Calculated properties

Q: What does PBEsol give for Sb substituting for Se in Mg2ZnSSe2 (Cmc21) (1 in 16)?
A: The cell spin magnetic moment is 1 μ_B and the highest spin moment of any atom is 0.264 μ_B.

Task: estimate the HSE06 result for Ti on the Ru site in RuCuO₄ (Pnc2, #30) (1 in 4) (remark: doubtful: the cells may be in different spin or electronic states, so their differences needn't come from the stated change).
Answer: cell spin magnetic moment 2 μ_B

Q: What does rev-vdW-DF2 give for P on the Se site (site 2 of 4) in HfZrSn₂Se₈ (P3̄m1, #164) (1 in 24) (remark: doubtful: the moment doesn't fit the electron count, so bands are partly filled on this k-mesh)?
A: The cell spin magnetic moment is 0.715 μ_B and the highest spin moment of any atom is 0.066 μ_B.

Q: What does r2SCAN give for Cd on the Bi site (site 2 of 2) in Sr₂Bi₂O₅ (Pnma, #62) (1 in 8)?
A: The cell spin magnetic moment is 0.949 μ_B and the highest spin moment of any atom is 0.358 μ_B.

Task: estimate the PBEsol result for Fe on the Si site in alpha-cristobalite SiO₂ (25% Fe).
Answer: cell spin magnetic moment 4 μ_B and highest spin moment of any atom 2.874 μ_B

Q: What does PBEsol give for C substituting for O (4-fold site) in bridgmanite (MgSiO3) (Pnma) (1 in 24)?
A: The cell spin magnetic moment is 2 μ_B and the highest spin moment of any atom is 0.966 μ_B.

Q: What does B3LYP give for a neutral Ni vacancy in NiCN2 (Cmcm) (32-atom cell) (remark: doubtful)?
A: The cell spin magnetic moment is 0.000 μ_B.

Q: What does r2SCAN give for Ba on the Rb site in Rb₂LiCrBr₆ (P3̄m1, #164) (1 in 6)?
A: The cell spin magnetic moment is 10 μ_B and the highest spin moment of any atom is 3.235 μ_B.